compound & system & method & mean bond length d_av of Ga away from the domain wall [angstrom] & ⟨d(Ga)⟩ at the DW [angstrom] & mean gallium bond length at the transition state of the moving domain wall [angstrom] \\
\hline
the 180° domain wall on (31-40) in wurtzite GaN & an IDB* with a kink every 3½ cells, whose step moves those kinks, at +4% biaxial strain across the polar axis & r2SCAN+rVV10 & 1.985 & 1.982 & 1.987 \\